{"formula": "SiSnO4", "sg": "#115", "xc": "MS2", "mean electron effective mass [electron masses]": 0.24}
{"formula": "ScGe2SbS5", "sg": "#156", "case": "(0001) in-plane biaxial strain of -2%", "xc": "rev-vdW-DF2", "mean electron effective mass [electron masses]": 0.75}
{"formula": "GaAlN2", "sg": "#156", "case": "(0001) in-plane biaxial strain of +2%", "xc": "GGA-PBE", "mean electron effective mass [electron masses]": 0.25}
{"formula": "Pb2HfTiO6", "sg": "#123", "xc": "LDA", "remark": "doubtful", "mean electron effective mass [electron masses]": 0.73}
{"formula": "MgTiS3", "sg": "#1", "xc": "r²SCAN", "mean electron effective mass [electron masses]": 0.80}
{"formula": "Na3F2Cl", "sg": "C2/m", "xc": "GGA-PBEsol", "mean electron effective mass [electron masses]": 0.49}
{"formula": "LuYSi2O7", "sg": "#15", "xc": "r²SCAN", "mean electron effective mass [electron masses]": 0.51}
{"formula": "SnS2", "case": "two-dimensional structure, strained +1% along both in-plane axes", "xc": "GGA-PBE", "mean electron effective mass [electron masses]": 0.39}
{"formula": "rock-salt RbCl", "sg": "#225", "xc": "GGA-PBEsol", "mean electron effective mass [electron masses]": 0.42, "experiment": "electron mass = 1 m_e (polaron mass, low magnetic field, approximate, cyclotron resonance)"}
{"formula": "hexagonal La2O3", "xc": "GGA-PBEsol", "remark": "doubtful", "mean electron effective mass [electron masses]": 1.29}
{"formula": "NaBH8O7", "sg": "P-1", "case": "+1% biaxial strain in the (001) plane", "xc": "PBE+D3(BJ)", "mean electron effective mass [electron masses]": 2.51}
{"formula": "SnGe3O8", "sg": "Immm", "case": "+1.6% uniaxial strain along [010]", "xc": "PBE+D3(BJ)", "mean electron effective mass [electron masses]": 0.20}
{"formula": "Al2O3", "sg": "#148", "case": "under biaxial strain of -4.5% in the (0001) plane, other dimensions fixed", "xc": "GGA-PBEsol", "mean electron effective mass [electron masses]": 0.42}
{"formula": "CdZnTiSe4", "sg": "I-4", "case": "+3% biaxial strain in the (001) plane", "xc": "GGA-PBEsol", "mean electron effective mass [electron masses]": 0.80}
{"formula": "Li8PbO6", "sg": "#148", "case": "applied [1-100]–[0001] shear of +4.5%", "xc": "PBE+D3", "mean electron effective mass [electron masses]": 0.68}
{"formula": "YScO3", "sg": "P3m1", "xc": "rSCAN", "mean electron effective mass [electron masses]": 0.98}
{"formula": "ZnAl2O4 spinel", "case": "(001) in-plane biaxial strain of +1.2%", "xc": "PBEsol+U", "mean electron effective mass [electron masses]": 0.35}
{"formula": "ScAlO3", "sg": "#148", "case": "at a pressure of 4.5 GPa", "xc": "GGA-PBEsol", "mean electron effective mass [electron masses]": 2.42}
{"formula": "Ga2Al3Sb5", "sg": "#160", "xc": "r²SCAN", "mean electron effective mass [electron masses]": 0.08}
{"formula": "Sr2HfSnO6", "sg": "#123", "case": "at a pressure of 4 GPa", "xc": "GGA-PBE", "mean electron effective mass [electron masses]": 0.31}
{"formula": "Na6S5O", "sg": "#157", "case": "(0001) in-plane biaxial strain of +3.6%", "xc": "RPBE", "mean electron effective mass [electron masses]": 0.36}
{"formula": "TiSi2O6", "sg": "#5", "xc": "GGA-PBE", "remark": "doubtful", "mean electron effective mass [electron masses]": 5.14}
{"formula": "Pb2ZrTiO6", "sg": "P4/mmm", "case": "at 4.5 GPa", "xc": "LAK", "remark": "doubtful", "mean electron effective mass [electron masses]": 0.83}
{"formula": "Ga2AlNP2", "sg": "#44", "xc": "PBE+D3(BJ)", "mean electron effective mass [electron masses]": 0.12}
{"formula": "SnSi5C6", "sg": "P3m1", "xc": "GGA-PBEsol", "mean electron effective mass [electron masses]": 0.44}
{"formula": "MgCdZn2O4", "sg": "#6", "case": "+2% [001] uniaxial strain, lateral dimensions fixed", "xc": "PBE+D3", "mean electron effective mass [electron masses]": 0.16}
{"formula": "InAl3O6", "sg": "Cm", "case": "-2.25% biaxial strain in the (100) plane", "xc": "WC", "mean electron effective mass [electron masses]": 0.35}
{"formula": "Mg4HfTiS8", "sg": "#17", "xc": "GGA-PBEsol", "mean electron effective mass [electron masses]": 1.06}
{"formula": "TaNbO5", "sg": "#6", "case": "ε_[001] = -2%, uniaxial", "xc": "LDA", "remark": "doubtful", "mean electron effective mass [electron masses]": 0.68}
{"formula": "HfZrTi2O8", "sg": "#12", "case": "(100) in-plane biaxial strain of -1%", "xc": "LAK", "mean electron effective mass [electron masses]": 0.97}
{"formula": "Cd3Be3S5Se", "sg": "#156", "xc": "LDA", "mean electron effective mass [electron masses]": 0.21}
{"formula": "K4ZnHgCl8", "sg": "#6", "xc": "vdW-DF-cx", "mean electron effective mass [electron masses]": 0.82}